Simulation summary

With transition-state theory on r²SCAN+rVV10 (no better than guessing on published processes), we obtain for the initial uptake of bis(hexafluoroacetylacetonato)copper with no inhibitor on pair of bare Cu(111) and, as its reference, amorphous SiO₂ with 4.1 OH/nm² (precursor at 10 Pa) (remark: this method missed its lab check on sticking probabilities; first steps on ideal surfaces, not a film's selectivity; one patch of a glass that a learned potential made; the slab has a lower form; this approach missed its lab check on selectivity; uptake on Cu(111) may be too high) a log10 of the ratio of the uptake rate on Cu(111) to that on SiO₂ at 250 °C of 2.9 and a log10 of the ratio of the uptake rate on Cu(111) to that on SiO₂ at 350 °C of 2.6.